crystal & system & method & remark & result \\
\hline
HfO₂ (polar orthorhombic, No. 29) doped with Al and Ta on 12.5% and 12.5% of the cation sites respectively & stress-free, one quasi-random Hf24Al4Ta4O64 cell, uniform polarization reversal with the polar and spacer layers swapping roles & r2SCAN+rVV10 & - & transition-state volume per cation 33.69 Å3; computed band gap (at the transition state) 4.27 eV \\
aluminum-doped Hf₀.₅Zr₀.₅O₂, monoclinic P21/c polymorph, 12.5% cation-site substitution, 3.12% of O sites vacant as compensation & clamped to the polar phase's (001) plane at +2% biaxial strain, in its own lowest orientation, one quasi-random Hf14Zr14Al4O62 cell & r2SCAN+rVV10 & - & crystal volume per cation-sublattice site 34.00 Å3; average biaxial film stress σf (compressive negative) 0.5 GPa \\
wurtzite GaN doped with 16.7% B on the cation sites & stress-free, one quasi-random Ga40B8N48 cell & r2SCAN+rVV10 & - & crystal volume per cation-sublattice site 20.57 Å3; c/a ratio 1.641; average internal parameter u 0.3784 \\
tetragonal-phase HfO₂ with space group P42/nmc & clamped to the polar phase's (111) plane at -1% biaxial strain, in its own lowest orientation & r2SCAN+rVV10 & - & crystal volume per cation-sublattice site 32.79 Å3; average biaxial film stress σf (compressive negative) -2.0 GPa \\
wurtzite AlN with Sc on 50% of the cation sites, with the dopants filling whole columns along c & stress-free, Al24Sc24N48 cell & r2SCAN+rVV10 & - & crystal volume per cation-sublattice site 24.01 Å3; c/a ratio 1.454; average internal parameter u 0.4129 \\
Hf₀.₅Zr₀.₅O₂ (polar orthorhombic Pca2₁) doped with Ca on 3.12% of the cation sublattice and charge-balanced by vacancies on 1.56% of O sites & (001) film at -1% biaxial strain, one quasi-random Zr16Hf15CaO63 cell, uniform polarization reversal through the tetragonal structure & r2SCAN+rVV10 & - & transition-state volume per cation 33.22 Å3; computed band gap (at the transition state) 4.39 eV \\
Al,Ti-codoped polar orthorhombic (Pca2_1) HfO₂ with Al on 12.5% and Ti on 6.25% of the cation sites and compensating vacancies on 3.12% of the O sites & stress-free, one quasi-random Hf26Al4Ti2O62 cell, uniform polarization reversal with the polar and spacer layers swapping roles & r2SCAN+rVV10 & the polar phase is strongly distorted & transition-state volume per cation 32.43 Å3; computed band gap (at the transition state) 3.36 eV \\
t-Hf₀.₅Zr₀.₅O₂:La (P42/nmc) with 6.25% La on the cation sublattice and 1.56% charge-compensating V_O on the O sublattice & clamped to the polar phase's (111) plane at +2% biaxial strain, in its own lowest orientation, one quasi-random Hf15Zr15La2O63 cell & r2SCAN+rVV10 & the tetragonal cell is distorted, and is tetragonal only on average & crystal volume per cation-sublattice site 34.63 Å3; average biaxial film stress σf (compressive negative) 2.5 GPa \\
ZrO₂ (polar orthorhombic Pca2₁) doped with Zn on 3.12% of the cation sublattice and charge-balanced by vacancies on 1.56% of O sites & (111) film at 0% biaxial strain, one quasi-random Zr31ZnO63 cell & r2SCAN+rVV10 & - & crystal volume per cation-sublattice site 33.96 Å3; average polar anion displacement relative to the fluorite structure 0.271 Å; average biaxial film stress σf (compressive negative) 0.4 GPa \\
ZrO₂ (polar orthorhombic, No. 29) doped with Y and Nb on 6.25% and 6.25% of the cation sites respectively & (001) film at -2% biaxial strain, one quasi-random Zr28Y2Nb2O64 cell & r2SCAN+rVV10 & - & crystal volume per cation-sublattice site 33.14 Å3; average polar anion displacement relative to the fluorite structure 0.303 Å; average biaxial film stress σf (compressive negative) -9.5 GPa \\
Hf₀.₅Zr₀.₅O₂ (polar orthorhombic Pca2₁) doped with Y on 6.25% of the cation sublattice and charge-balanced by vacancies on 1.56% of O sites & stress-free, one quasi-random Hf15Zr15Y2O63 cell, uniform polarization reversal with the polar and spacer layers swapping roles & r2SCAN+rVV10 & - & transition-state volume per cation 33.85 Å3; computed band gap (at the transition state) 4.10 eV \\
wurtzite AlN carrying Be on the cation sublattice at 2.08% site occupancy and O on the anion sublattice at 2.08% site occupancy & stress-free, one quasi-random Al47BeN47O cell, lowest unconstrained path found for polarization reversal in 48 formula units & r2SCAN+rVV10 & - & transition-state volume per cation 21.06 Å3; c/a ratio in the transition-state geometry 1.616; computed band gap (at the transition state) 4.37 eV \\
Hf₀.₅Zr₀.₅O₂ in the polar orthorhombic Pca2_1 phase & (011) film at 0% biaxial strain, one quasi-random Hf16Zr16O64 cell & r2SCAN+rVV10 & - & crystal volume per cation-sublattice site 33.51 Å3; average polar anion displacement relative to the fluorite structure 0.288 Å; average biaxial film stress σf (compressive negative) 0.1 GPa \\
HfO₂ (polar orthorhombic Pca2₁) doped with In on 12.5% of the cation sublattice and charge-balanced by vacancies on 3.12% of O sites & stress-free, one quasi-random Hf28In4O62 cell, uniform polarization reversal through the tetragonal structure & r2SCAN+rVV10 & the tetragonal structure is no minimum here, so the path may pass by others & transition-state volume per cation 33.32 Å3; computed band gap (at the transition state) 4.25 eV \\
antipolar orthorhombic (Pbca) HfO2 with Y on 3.12% of the cation sites, Sc on 3.12% of the cation sites and compensating vacancies on 1.56% of the O sites & stress-free, one quasi-random Hf30YScO63 cell & r2SCAN+rVV10 & - & crystal volume per cation-sublattice site 33.12 Å3 \\
non-polar orthorhombic (Pbcn) HfO2 with Al on 12.5% of the cation sites and compensating vacancies on 3.12% of the O sites, with the dopants filling adjacent cation planes in turn, normal to the polar phase's a axis & stress-free, Hf28Al4O62 cell & r2SCAN+rVV10 & - & crystal volume per cation-sublattice site 35.15 Å3 \\
t-ZrO₂:Y (P42/nmc) with 6.25% Y on the cation sublattice and 1.56% charge-compensating V_O on the O sublattice & clamped to the polar phase's (111) plane at +2% biaxial strain, in its own lowest orientation, one quasi-random Zr30Y2O63 cell & r2SCAN+rVV10 & the tetragonal cell is distorted, and is tetragonal only on average & crystal volume per cation-sublattice site 34.50 Å3; average biaxial film stress σf (compressive negative) 3.5 GPa \\
polar orthorhombic HfO₂ (Pca21) with clustered Ce dopants on 12.5% of the cation sites & stress-free, Hf28Ce4O64 cell, uniform polarization reversal with the polar and spacer layers swapping roles & r2SCAN+rVV10 & another path to the same state is lower & transition-state volume per cation 36.10 Å3; computed band gap (at the transition state) 2.44 eV \\
Sc/F co-substituted polar orthorhombic ZrO₂, Sc at 12.5% of the cation sublattice and F at 6.25% of the anion sublattice & stress-free, one quasi-random Zr28Sc4O60F4 cell & r2SCAN+rVV10 & - & crystal volume per cation-sublattice site 33.85 Å3; average polar anion displacement relative to the fluorite structure 0.287 Å \\
polar orthorhombic HfO₂ containing Sn on 3.12% of cation sites and uncompensated V_O on 1.56% of O sites & stress-free, one quasi-random Hf31SnO63 cell, uniform polarization reversal through the tetragonal structure & r2SCAN+rVV10 & - & transition-state volume per cation 33.31 Å3; computed band gap (at the transition state) 3.48 eV \\
polar o-phase Hf₀.₅Zr₀.₅O₂ (Pca2_1) doped with Y on 6.25% of cation sites, with 1.56% of the O sites vacant for charge compensation and a further 1.56% vacant uncompensated & stress-free, one quasi-random Hf15Zr15Y2O62 cell, uniform polarization reversal with the polar and spacer layers swapping roles & r2SCAN+rVV10 & an electronic state is unsure & transition-state volume per cation 33.83 Å3; computed band gap (at the transition state) 1.50 eV \\
tetragonal-phase ZrO₂ with space group P42/nmc & clamped to the polar phase's (111) plane at -3% biaxial strain, in its own lowest orientation & r2SCAN+rVV10 & the tetragonal cell is distorted, and is tetragonal only on average & crystal volume per cation-sublattice site 34.89 Å3; average biaxial film stress σf (compressive negative) 1.7 GPa \\
wz-AlN with La on 8.33% of all cation sites, ordered into alternate cation layers along c & stress-free, Al44La4N48 cell, uniform polarization reversal through the layered hexagonal structure & r2SCAN+rVV10 & - & transition-state volume per cation 21.26 Å3; c/a ratio in the transition-state geometry 1.244; computed band gap (at the transition state) 2.41 eV \\
NaCl-type ZnO with Cd substituting 41.7% of the cations & stress-free, one quasi-random Zn28Cd20O48 cell & r2SCAN+rVV10 & - & crystal volume per cation-sublattice site 22.16 Å3 \\
layered hexagonal phase of ZnO with a beryllium cation fraction of 41.7%, constrained to stay flat & stress-free, one quasi-random Zn28Be20O48 cell & r2SCAN+rVV10 & - & crystal volume per cation-sublattice site 19.67 Å3; c/a ratio 1.565 \\
layered hexagonal phase of AlN containing zinc at 4.17% and titanium at 4.17% of the cation sites, constrained to stay flat & stress-free, one quasi-random Al44Zn2Ti2N48 cell & r2SCAN+rVV10 & - & crystal volume per cation-sublattice site 19.66 Å3; c/a ratio 1.261 \\
polar orthorhombic (Pca21) HfO2 with Ga on 12.5% of the cation sites and Ta on 12.5% of the cation sites & stress-free, one quasi-random Hf24Ga4Ta4O64 cell, uniform polarization reversal with the polar and spacer layers swapping roles & r2SCAN+rVV10 & - & transition-state volume per cation 34.03 Å3; computed band gap (at the transition state) 4.33 eV \\
wurtzite Al₀.₇₅Sc₀.₂₅N doped with 50% Ga on the cation sites & stress-free, one quasi-random Ga24Sc12Al12N48 cell, uniform polarization reversal through the layered hexagonal structure & r2SCAN+rVV10 & - & transition-state volume per cation 22.43 Å3; c/a ratio in the transition-state geometry 1.309; computed band gap (at the transition state) 2.43 eV \\
wurtzite GaN doped with 16.7% Y on the cation sites & (0001) film at -3% biaxial strain, one quasi-random Ga40Y8N48 cell & r2SCAN+rVV10 & - & crystal volume per cation-sublattice site 23.61 Å3; c/a ratio 1.686; average internal parameter u 0.3714; average biaxial film stress σf (compressive negative) -10.8 GPa \\
ZrO₂ with the monoclinic P21/c structure, N incorporated on 3.12% of anion sites, O-site vacancies (1.56%) providing charge compensation & clamped to the polar phase's (111) plane at +2% biaxial strain, in its own lowest orientation, Zr32O61N2 cell & r2SCAN+rVV10 & - & crystal volume per cation-sublattice site 34.08 Å3; average biaxial film stress σf (compressive negative) -2.2 GPa \\
wz-AlN with Sc on 33.3% of all cation sites, ordered into alternate cation layers along c & stress-free, Al32Sc16N48 cell & r2SCAN+rVV10 & - & crystal volume per cation-sublattice site 23.20 Å3; c/a ratio 1.560; average internal parameter u 0.3890 \\
antipolar orthorhombic Hf₀.₅Zr₀.₅O₂ (Pbca) with 12.5 cat.% La, 6.25 cat.% Si and charge-compensating oxygen vacancies (3.12% of O sites) & stress-free, one quasi-random Hf13Zr13La4Si2O62 cell & r2SCAN+rVV10 & - & crystal volume per cation-sublattice site 34.55 Å3 \\